DFT results

| crystal | symmetry | theory | remark | formation energy [eV/atom] |
|---|---|---|---|---|
| monoclinic Na3Ag2F4Br | Cm | PBEsol | - | -1.7 |
| Pb4S6SeTe | R3m | TM | doubtful: it includes the strain energy of another functional's geometry | -0.2 |